formula; case; functional; remark; final-state energy with products adsorbed, relative to reactants at infinite separation [eV]; E(separated products) − E(separated reactants) [eV]
NH2/NH-terminated amorphous Si3N4 (4.3 NH2/nm², 4.3 NH/nm²); "reaction [C2H3O2]* + Hf(NMe2)4 → NMe2* + [C2H3O2]Hf(NMe2)3 (Hf(NMe2)4 = tetrakis(dimethylamido)hafnium) at a full inhibitor layer of acetic acid (bound by AcOH + NH2* → C2H3O2* + NH3; 4.3 per nm²), 1.16 nm² supercell"; ωB97M-V//r2SCAN+rVV10; "not checked against measurements; its edge-sharing tetrahedra may be unusually reactive; one patch of a glass that a learned potential made; the slab has a lower form"; -1.59; -0.70